Simulation summary

r2SCAN meta-GGA gives LaTh3S4 (Cmmm, no. 65) a density of states at the Fermi level with spin-orbit coupling of 0.52 per eV per atom.
r2SCAN meta-GGA gives Ba2CuAu (Pmc2_1, no. 26) a density of states at the Fermi level with spin-orbit coupling of 0.62 per eV per atom.